DFT results

compound  space group  system  functional  calculated band gap [eV]  experiment
MnP-type NiGe (0 0 1) surface  -  8.8 Å film  PBE  0.00  -
HfGe$_{2}$  -  (001) surface slab, about 9 Å thick  PBEsol  0.00  -
ZrO$_{2}$ (0 1 0) surface  Pnma, #62  3.4 Å film  PBE0@PBE  7.11  ZrO2 (phase not stated): band gap 5.8 eV (gate oxide)
zinc-blende GaAs  F-43m  (110) surface, 8.0 Å film  HSE06  1.67  bulk GaAs (zincblende, F-43m): band gap 1.43 eV
CdBiS$_{2}$Cl (0 0 1) surface  Pnma, #62  18.8 Å film  HSE06@PBE  1.86  -
ordered W$_{0.5}$Mo$_{0.5}$Se$_{0.5}$Te$_{1.5}$  Pm, #6  -  rev-vdW-DF2  0.73  -
Ti$_{3}$NbN$_{4}$ (1 1 0) surface  P4/mmm, #123  6.5 Å film  PBEsol  0.00  -
CuCoAl2  P4/mmm  -  RPBE  0.00  -
diamond cubic Si  Fd-3m  (111) surface, 18.9 Å film, hydrogen-capped  HSE06@PBE  1.44  bulk Si (diamond structure, Fd-3m): band gap 1.1 eV (0 K)
ordered HgS$_{0.5}$Se$_{0.5}$ (11$\bar{2}$0) surface  P3m1, #156  4.3 Å film  PBEsol  1.42  -
Si2N2O  Cmc21  -  HSEsol  6.47  -
Li$_{9}$BiSb$_{2}$  Immm, #71  -  vdW-DF2  0.71  -
Au$_{2}$Cu (0001) surface  P$\bar{3}$m1, #164  13.4 Å film  LDA  0.00  -
Pd2HgTe3  P-3m1  -  r2SCAN  0.00  -
wurtzite AlN  P63mc  (10-10) surface, 13.6 Å film  MS2  2.89  bulk AlN (wurtzite, P63mc): band gap 6.02 eV (298 K)
rutile GeO2  P42/mnm  (110) surface, 6.3 Å film  PBEsol  1.76  bulk GeO2 (rutile, P42/mnm): optical gap 5.35 eV (direct-allowed transition)